Within PBE0-D3(BJ) on r2SCAN+rVV10 geometries, one H2 molecule in SiO2 with an amorphous structure (at one cell's lowest site, centred 3.04 Å from the nearest atom of the undisturbed glass, closest contact H to O 2.75 Å) (remark: not checked against measurements; a learned potential made the glass) is found to have a dissolution energy (referenced to the free gas, negative if favorable) of -0.16 eV.

Within DFT-r2SCAN, N trapped at a vacancy of Al in RuAl (space group Pm-3m) (N next to 1 Al and 4 Ru, one Ru atom moved from its own site to a site of Al, including the vacancy's formation, N taken from N2 gas, removed Al referred to the pure element) (remark: not checked against measurements) is found to have a heat of solution without zero-point correction of 3.79 eV and a solution energy E_sol including zero-point energy of 3.83 eV.

A Pd_Al center in CuAl2 (space group I4/mcm) was studied in RPBE on r2SCAN geometries (remark: not checked against measurements), where its heat of solution of palladium (references: bulk Pd and bulk Al) equals -0.53 eV.

an extra Bi atom in organosilicate glass (SiCOH) with CH2 as a quarter of its bridges (charge 0, mean over cells' lowest sites) was studied in HSE06 on r2SCAN geometries (remark: not checked against measurements; the glass is a bond-switching model), where its solution energy relative to an isolated Bi atom equals 0.08 eV.

Within rev-vdW-DF2 on r2SCAN+rVV10 geometries, one Xe atom in a-C:H (36 at.% H, C96H54) (at one cell's lowest site, centred 2.62 Å from the nearest atom of the undisturbed glass, closest contact Xe to H 2.72 Å) (remark: not checked against measurements; the glass is a bond-switching model) is found to have a dissolution energy (referenced to the free gas, negative if favorable) of -0.17 eV.

Within RPBE on r2SCAN geometries, a Fe_Ti center in TiAl3 (space group I4/mmm) (rich limits set by the pure elements or spontaneous vacancies, ignoring other compounds) (remark: not checked against measurements) is found to have a dissolution energy of Fe from bulk Fe (Ti-rich) of 1.18 eV and a dissolution energy of Fe from bulk Fe (Al-rich) of -0.37 eV.